r2SCAN meta-GGA gives Au3Cu2In (P-6m2, hexagonal) a Drude plasma energy ħω_p averaged over directions of 6.878 eV, a basal-plane Drude plasma energy ħω_p of 6.998 eV, a ħω_p,c of 6.629 eV, an orientationally averaged ρλ figure of merit of 11.24 10⁻¹⁶ Ω m², a (ρλ)_ab of 10.32 10⁻¹⁶ Ω m² and a ρλ product along [001] of 13.67 10⁻¹⁶ Ω m².
GGA-PBEsol gives Cu4GaHf (F-43m, cubic) a Drude plasma energy ħω_p averaged over directions of 4.098 eV, an orientationally averaged ρλ figure of merit of 11.70 10⁻¹⁶ Ω m² and a ν_VRH of 0.428.
r2SCAN meta-GGA predicts that AlGa4Sr (P6/mmm, hexagonal) has a Drude plasma energy ħω_p averaged over directions of 6.920 eV, a basal-plane Drude plasma energy ħω_p of 7.877 eV, a ħω_p,c of 4.420 eV, an orientationally averaged ρλ figure of merit of 11.50 10⁻¹⁶ Ω m², a (ρλ)_ab of 9.383 10⁻¹⁶ Ω m² and a ρλ product along [001] of 20.92 10⁻¹⁶ Ω m².
r2SCAN meta-GGA predicts that KSrMg4 (F-43m) has a Drude plasma energy ħω_p averaged over directions of 4.181 eV and an orientationally averaged ρλ figure of merit of 16.89 10⁻¹⁶ Ω m².